According to HSE06, ordered Ba₀.₂₅Sr₀.₇₅O (space group Pm3̄m, #221) has a computed E_g (direct) of 3.93 eV and a computed E_gap with SO coupling of 3.81 eV.

At the r2SCAN level, C2 N2 S2 Sr1(100) surface (space group C2/c, #15) shows a surface formation energy of 0.2 J/m^2.

At the r2SCAN level, Sc3 Se1(023) surface (space group Cmcm, #63) shows an electron work function of 3.5 eV.

At the r2SCAN+rVV10 level, B2 Ba1 Se6 (space group Cmce, #64) shows a density of 4.71 g/cm³, a decomposition energy (negative if stable) of 5 meV atom⁻¹ and an energy of cohesion of 4.14 eV atom⁻¹.

At the r2SCAN level, tellurantimony (Sb₂Te₃) (spin-unpolarized) shows a formation energy per atom of -0.1 eV atom⁻¹. Experiment gives Sb2Te3 (rhombohedral, R-3m) a formation enthalpy of -56.5 kJ/mol (298 K).

According to r2SCAN, the (10-12) surface of SrLa4Si3O13 (space group P-3) has a surface formation energy of 1.1 J/m^2.

According to r2SCAN+U, Nb3 O6 Ti1 (space group R3̄, #148) has a G of 79 GPa and a Young's modulus of 204 GPa.

At the the study of adsorption in HSE06 (starting from r2SCAN's structures) level, In5 Rh6 Zn1(010) surface (space group Cmmm, #65) shows a HSE06 ΔE_ads(H) of -0.47 eV, a HSE06 adsorption energy of CO of -1.941 eV and a HSE06 adsorption energy difference E_ads(H) − E_ads(CO) of 1.47 eV.

At the r2SCAN level, a neutral In vacancy in Ti3Ir2In3 (space group P-62m) shows a change in net spin moment caused by a single vacancy of 0.00 μ_B.

At the the study of adsorption in HSE06 (starting from r2SCAN+rVV10's structures) level, the (11-20) surface of CdAl4Sb4S (space group R3m) shows a HSE06 ΔE_ads(O) of -0.02 eV, a HSE06 ΔE_ads(S) of -0.33 eV and a HSE06 adsorption energy of O relative to that of S of 0.31 eV.

According to r2SCAN, the (170) surface of MgCoSi2 (space group Cmcm) (no spin) has a surface formation energy of 1.4 J/m^2.

At the r2SCAN+rVV10 level, La3Zn9Al2 (space group Immm) shows a magnetic moment per atom of 0.0 μB/atom.

According to r2SCAN+rVV10, Ag1 Na2 Sn2 (space group I4₁/amd, #141) has a bulk modulus B of 40 GPa.

At the HSE06 level, Br1 K2 N3 (space group R3̄m, #166) shows a computed energy gap of 5.2 eV.

According to r2SCAN+rVV10, 2H-SiC(101̄0) surface has an electron affinity χ from a semilocal functional of 3.25 eV and a semilocal IP of 5.85 eV. When SiC (4H, P63mc) is measured, the electron affinity is 3.2 eV. When SiC (cubic, F-43m) is measured, the ionisation energy is 7 eV (photoemission threshold).

At the HSEsol level, SnGe26Te27 (space group Fm-3m) shows a density of 6.49 g/cm³ and a decomposition energy (negative if stable) of 31 meV atom⁻¹.

According to r2SCAN, harmonic, Be1 Mg1 P4 Sn2 (space group I4̄, #82) has a softest optical mode frequency at the Γ point (r2SCAN, negative for an unstable mode) of 96 cm⁻¹, a largest vibrational wavenumber at the Brillouin-zone centre (r2SCAN, LO shift omitted) of 521 cm⁻¹, a lowest wavenumber of the cell-doubling phonons calculated with r2SCAN (negative if imaginary) of 66 cm⁻¹, a most negative vibrational frequency with the r2SCAN meta-GGA (0 if all frequencies are real) of 0 cm⁻¹, a highest lattice vibrational frequency from the r2SCAN meta-GGA of 533 cm⁻¹ and an average phonon frequency ⟨ω⟩ calculated with r2SCAN of 265 cm⁻¹.

According to r2SCAN+rVV10, Ga1 Na1 Te2 (space group I4̄2d, #122) has a volume per atom of 33 Å3/atom.

According to r2SCAN+rVV10, Hf3 Na2 Te6(130) surface (space group C2/m, #12) has a surface formation energy of 0.5 J/m^2.

At the r2SCAN level, Tm2Co3Si5 (space group C2/c) shows an elongation of the Wulff shape of 1.15, an equilibrium morphology flatness of 1.059, a largest {hkl} Wulff area fraction of 20 %, a Wulff-averaged surface energy of 1.76 J/m^2, a formation energy at a particle size of 5 nm of -0.528 eV atom⁻¹ and a particle sphericity from the Wulff construction of 0.94.

At the r2SCAN level, Cr1 O3 Y1 (space group Pnma, #62) shows a magnetic moment per atom of 0.0 μB/atom.

According to r2SCAN, nitrogen at an interstitial site in Al2 Mg1 Sc1 (space group P4/mmm, #123) has an E_bind (single N interstitial) of 1.90 eV, a ΔV_rel(N_i) of 2.7 Å3 and a net spin moment change of the simulation cell after inserting one nitrogen atom of 0.00 μ_B.

According to derived from HSE06, and from the study of doping limits (r2SCAN+rVV10, against HSE06's band edges), ordered InAs₀.₅P₀.₅ (space group P4̄m2, #115) has an energy difference between the n-type and p-type doping limits of 2.45 eV.

At the r2SCAN level, Ga3 Hf10 Sb3(100) surface (space group Fmm2, #42) shows an electron work function of 3.7 eV.

According to r2SCAN0, O32 Si7 Sn1 Sr16 (space group P1, #1) has a volume per atom of 14 Å3/atom.

According to r2SCAN, sulfur at an interstitial site in C1 Ga2 V3 (space group P4₁32, #213) has a net spin moment change of the simulation cell after inserting one sulfur atom of 0.00 μ_B.

According to r2SCAN+D4, As1 Se2 (space group C2/m, #12) has a formation energy per atom of -0.1 eV atom⁻¹.

At the r2SCAN level, Ag3 N1 O3 Se1(0001) surface (space group R3c, #161) (remark: may be polar) shows a surface formation energy of 0.6 J/m^2.

At the r2SCAN+rVV10 level, K2BeSnTe4 (space group I-42m) shows a formation energy per atom of -0.7 eV atom⁻¹.

According to G0W0 with the Bethe-Salpeter equation (from r2SCAN), Ba1 O3 Si1 (space group P2₁2₁2₁, #19) has a computed electron–hole binding energy counted in the optical gap E_opt of 0.73 eV.

According to r2SCAN, Ba1 Gd2 Ni1 O5 (space group Immm, #71) has a surface energy for the energetically favored orientation and termination of 0.98 J/m^2.

At the the study of adsorption in HSE06 (starting from r2SCAN's structures) level, chalcopyrite CdGeP₂(110) surface (space group I4̄2d, #122) shows a HSE06 adsorption energy of CO of -0.18 eV.